DFT results

At the DFT-LDA level, FeGeOS (P212121, no. 19) (remark: doubtful: it includes the strain energy of another functional's geometry) shows a ΔEf of -0.8 eV per atom. At the r²SCAN+D3(BJ)+SOC level, La2AgGa10 (C2/m) shows a DOS within ~0.4 eV of EF of 0.271 states/eV per atom. According to DFT (PBEsol), a neutral W vacancy in WFeIr6 (P4/mmm) (32-atom cell, from the pure elements) has a formation energy E_f of 4.1 eV. According to DFT (PBEsol), LaPtGe2 (Cmcm) has a DOS within ~0.4 eV of EF of 0.376 states/eV per atom. According to r2SCAN meta-GGA, the (110) surface plane of ε-dititanium nitride (P42/mnm, no. 136) (6.9-Å-thick slab) has a calculated VBM–CBM gap of 0.0 eV. At the rev-vdW-DF2 level, a neutral missing tin atom in Cd2SnS2Se (P3m1, no. 156) (supercell size: 24 atoms, reference: pure elements) (remark: doubtful) shows a formation energy E_f of 1.5 eV. At the HSE03 level, the (110) surface of Mn5ZnGa4 (P4/mmm) (7.6 Å film) (remark: doubtful: it includes the strain energy of another functional's geometry) shows a surface energy per unit area of 0.7 J/m². According to r2SCAN meta-GGA, Ni5Al3 (Cmmm, no. 65) has a lattice constant a of 6.592 Å, a lattice parameter b of 7.388 Å and a c-axis length of 3.725 Å. At the HISS level, a calcium-on-strontium substitution (next to 4 Rh and 4 Si) in Sr2Rh2GeSi (P4mm, no. 99) (1/8 substitution) shows a DOS within ~0.4 eV of EF of 0.388 states/eV per atom. At the HSE06 hybrid DFT level, a tin-on-lithium substitution in ilmenite-type LN (1/8 substitution) shows a substitution energy E_sub of 4.6 eV. According to DFT (PBEsol), BaWN3 (C2/m, no. 12) has a calculated VBM–CBM gap of 1.1 eV. According to r²SCAN+rVV10, ZrTi3W2Si4 (Amm2) (remark: doubtful: it includes the strain energy of another functional's geometry) has an enthalpy of mixing ΔH_mix from the P4/mbm end members Ti2WSi2 and Zr2WSi2 of 23.69 meV/atom. According to PBEsol+DMFT, the (110) surface plane of Ti4CO (I41md, no. 109) (9.9-Å-thick slab) has a maximum long-time d-shell magnetic moment in the paramagnetic phase of 0.433 Bohr magnetons, an instantaneous d-shell moment (maximum over sites) of 1.645 Bohr magnetons and a quasiparticle mass renormalisation of 1.298. According to r²SCAN+SOC, the (001) surface of SrAg2GeS4 (I222) (3.8 Å film) (remark: doubtful: it includes the strain energy of another functional's geometry) has a surface energy per unit area of 0.5 J/m². At the HISS+SOC level, the (11-20) surface plane of ZrMo2SiC4 (P3m1, no. 156) (3.4-Å-thick slab) (remark: doubtful) shows a conduction band minimum below the vacuum level of 3.5 eV. According to TM, a sulfur-on-tellurium substitution (site 1 of 3) in a sheet of Ta2Te3 (1/18 substitution) (remark: doubtful) has a workfunction of 4.3 eV.